Simulation summary

MgHf4Se8 in R-3m by WC => near-Fermi-level density of states (DOS, window half-width ≈ 0.4 eV) 0.342 states/eV per atom
LaYSc2O8 in Cm by SevenNet-0 (machine-learned potential) => Hill shear modulus 38.80 GPa, VRH-averaged elastic modulus E 105.2 GPa, frequency of the highest optical mode at Γ in the computed cell 733.5 1/cm, E_mix (ref. YScO4 and LaScO4, both Cm) 2.818 meV atom⁻¹, Poisson's ratio (Voigt–Reuss–Hill average) 0.356, polycrystalline longitudinal sound velocity 5.961 km/s
Zr5Te4 in I4/m, substitutional Ru on the Zr site (12-fold site), 1 out of 15 by PBEsol => near-Fermi-level density of states (DOS, window half-width ≈ 0.4 eV) 0.637 states/eV per atom
Ca4Zn3Cu3Al2 in Pm by PBEsol (remark: doubtful) => E_mix (ref. Ca2Zn3Al and Ca2Cu3Al, both P63/mmc) -1.090 meV atom⁻¹
Na3InCl6 in R-3, neutral Cl monovacancy, 30-atom simulation cell by r²SCAN => mean outward NN displacement Δr around the defect 0.096 Å, maximum atomic displacement in the host lattice 0.246 Å
LaY3In2 in Pmc21, (110) facet, film thickness 14.0 Å by PBEsol => near-Fermi-level density of states (DOS, window half-width ≈ 0.2 eV) 1.145 states/eV per atom
ZrFe3B2 in P6/mmm, substitutional Ga on the B site, 1 out of 12 by PBEsol+DMFT => maximum dynamically screened moment of a d shell in the paramagnetic state 0.602 μ_B, maximum short-time (τ = 0) d-shell moment 1.818 μ_B
Y3AuZn2 in P4/mmm by r²SCAN => unit-cell parameter a 3.574 Å, c lattice constant 10.67 Å
V3PO7 in R3m, (11-20) facet, film thickness 12.0 Å by PBEsol => E_vac − E_VBM 4.14 eV
K2TlBr3 in Immm, (001) facet, film thickness 13.9 Å by PBEsol => surface energy 0.23 J/m²
Y3Sn7 in Cmmm by MS0 => near-Fermi-level density of states (DOS, window half-width ≈ 0.2 eV) 0.383 states/eV per atom
Mo4TeSe2S5, freestanding sheet by r²SCAN => calculated band-gap energy 1.59 eV
Hf2CSe in R3m, (11-20) facet, film thickness 10.1 Å by HSE03 (remark: doubtful: it includes the strain energy of another functional's geometry) => surface energy 2.18 J/m²
ordered LaGa0.5Al2.5 in Amm2 by rev-vdW-DF2 (remark: doubtful) => near-Fermi-level density of states (DOS, window half-width ≈ 0.2 eV) 0.290 states/eV per atom
4Hb-TaS2 in P63/mmc, substitutional N on the S site (site 1 of 2), 1 out of 24 by HSE03 => near-Fermi-level density of states (DOS, window half-width ≈ 0.4 eV) 0.458 states/eV per atom
ilmenite CdSnO3 in R-3, substitutional H on the O site, 1 out of 24 by PBEsol => substitution energy 3.67 eV
AlVO4 in Fd-3m by r²SCAN => electron effective mass 2.87 m_0
Sc5TiIn6 in Immm, (001) facet, film thickness 13.3 Å by vdW-DF => near-Fermi-level density of states (DOS, window half-width ≈ 0.2 eV) 0.851 states/eV per atom, spin polarization near E_F 2.97 %, maximum local spin moment 1.240 μ_B
YVO4 in I41/amd, Rh substituting for Y, 1 in 6 by LDA (remark: doubtful) => calculated largest E_g near the Fermi energy 0.982 eV [observed: undoped YVO4 (I41/amd): band gap 3.5 eV]
Zr4CuGa in I422 by SG4 => V/N 19.1 Å³ per atom
Gd2S3 in Pnma by PET-OMat-S (machine-learned potential) => E_f -2.10 eV atom⁻¹
Nb4MnFe3 in Im-3m by PBEsol+DMFT => maximum dynamically screened moment of a d shell in the paramagnetic state 0.988 μ_B, maximum short-time (τ = 0) d-shell moment 1.934 μ_B, m*/m_band 2.339
Ag4Cu4PO5 in P2/c, middle dopant–dopant configuration by r²SCAN+D3(BJ)-ATM (remark: doubtful: the cells may be in different spin or electronic states, so their differences needn't come from the stated change) => near-Fermi-level density of states (DOS, window half-width ≈ 0.4 eV) 0.298 states/eV per atom, binding energy E_b of the defect pair (negative for attraction) -0.139 eV
MgI2 in R-3m, freestanding sheet, 2 ML by HISS => calculated band-gap energy 4.99 eV
L12 TiCo3 in Pm-3m, (311) facet, film thickness 5.3 Å by r²SCAN+rVV10 (remark: doubtful: it includes the strain energy of another functional's geometry) => surface energy 2.91 J/m²
CaF2 in Fm-3m, (311) facet, film thickness 16.3 Å by SevenNet-0+D3(BJ) (machine-learned potential) => surface energy 1.15 J/m² [observed: CaF2 (Fm-3m): surface energy 0.45 J/m² (experimental)]
ordered ZrSe0.5Te1.5 in P-3m1, freestanding sheet, 1 layer thick by r²SCAN+D3(BJ) => E_f -1.08 eV atom⁻¹
MgZn2Te3 in C2221, (110) surface, 17.7 Å film by HISS => E_vac − E_VBM 6.42 eV
Mg4Sc5Au in P4/mmm, neutral Au monovacancy, 40-atom simulation cell by BLYP => near-Fermi-level density of states (DOS, window half-width ≈ 0.4 eV) 1.126 states/eV per atom
Sr2Sc2Ag2Te3Se3 in Amm2 by mTASK => electron effective mass 0.84 m_0
In2Al2As3Sb in Pmm2, substitutional Te on the As site (site 3 of 3), 1 out of 12 by r²SCAN => unit-cell parameter a 4.234 Å, unit-cell edge length b 4.313 Å, c lattice constant 12.12 Å, average bond length at the dopant site (4 nearest neighbors) 2.824 Å, volumetric strain based on volume per atom 2.256 %
Ti3Mo2Ni in P4/mmm, Ta substituting for Mo, 1 in 8 by HSE06 (remark: doubtful: it includes the strain energy of another functional's geometry) => substitution energy 0.20 eV